First-principles data

| crystal | space group | case | theory | result | measured |
|---|---|---|---|---|---|
| cubic Cd4Ni | Im-3m | - | GGA-PBEsol | theoretical energy band gap 0.00 eV | - |
| cubic GeNiSi | F-43m | +2% biaxial strain in the (001) plane | RPBE | average volume per atom 15.2 Å^3/atom | - |
| hexagonal GeNi3Pd3Si2 | P-6 | -1% biaxial strain in the (0001) plane | SevenNet-0 (machine-learned potential) | energy difference ΔE with respect to the unstrained lattice 1.273 meV per atom; direction-averaged in-plane stress σ_ip (positive for tension) -1.616 GPa | - |
| OSn | - | free-standing 2D crystal, +0.8% biaxial strain in its plane | GGA-PBE | valence band maximum below the vacuum level 5.41 eV | - |
| monoclinic Ga3Li3O8V | C2/m | - | r²SCAN | maximum site-projected spin moment 0.970 Bohr magnetons | - |
| MgO | Fm-3m | -2.4% biaxial strain in the (111) plane | GGA-PBE | unit-cell parameter a 4.191 Å; D_calc 3.640 g/cm^3; mean nearest-neighbor separation 2.095 Å; shortest Mg–X distance (X in the first shell) 2.095 Å; largest Mg–ligand distance in the first coordination shell 2.095 Å; strain perpendicular to the (111) plane 0.796 % | unstrained MgO (periclase, Fm-3m): a = 4.211 Å (powder, from sulfate calcined at 1200-1500 C, 30 nm crystallites), density 3.58 g/cm³ (298 K) |
| monoclinic AlGaInLuO6 | Cm | +2.4% uniaxial strain along [010] | GGA-PBE | average electron effective mass 0.29 m_0 | - |
| rhombohedral CRh2W2 | R-3m | -1.5% biaxial strain in the (0001) plane | PET-OMAD-S (machine-learned potential) | energy difference ΔE with respect to the unstrained lattice 10.07 meV per atom; direction-averaged in-plane stress σ_ip (positive for tension) -8.618 GPa | - |